Compound & Case & Theory & Remark & Result \\
\hline
polar orthorhombic (Pca21) Hf₀.₅Zr₀.₅O₂ with Y on 6.25% of the cation sites and compensating vacancies on 1.56% of the O sites & (111) film at -3% biaxial strain, one quasi-random Hf15Zr15Y2O63 cell, lowest unconstrained path found for polarization reversal in 32 formula units & r²SCAN+rVV10 & not checked against measurements; the path passes a structure below both polar states; the saddle is unconfirmed & barrier height for polarization switching 24.2 meV per formula unit \\
the gas-phase dissociative electron attachment e⁻ + BiOCl → BiO⁻ + Cl & - & CCSD(T)//ωB97X-D3(BJ) & not checked against measurements & thermochemical threshold at 0 K 1.65 eV \\
pristine Ru(0001) & reaction Ru(tmm)(CO)3 → C7H5O3Ru* + H* (by C-H scission; Ru(tmm)(CO)3 = tricarbonyl(trimethylenemethane)ruthenium) at a full inhibitor layer of butanal (bound by butanal → C4H7O* + ½ H2; 3.8 per nm²), less one molecule per cell,, 1.57 nm² cell & r²SCAN+rVV10 & an unconfirmed saddle; the inhibitors move aside, over an unknown barrier & d(C–H) of the reacting pair at the TS 1.46 Å; d(H–Ru) of the reacting pair at the TS 1.66 Å; d(C–Ru) of the reacting pair at the TS 2.09 Å \\
SiHI_ads → SiH_ads + I_ads on silicon-terminated NbSi₂(101̄2) & - & rev-vdW-DF2 & the saddle is mainly another motion than the bond's breaking & Si-I bond length in the transition state (breaking bond) 2.63 Å; TS imaginary mode frequency with a frozen slab (absolute value) 10 cm-1; Bader charge on the adsorbate in the transition state (net) -0.23 e; ZPE difference between transition state and initial state 0.01 eV \\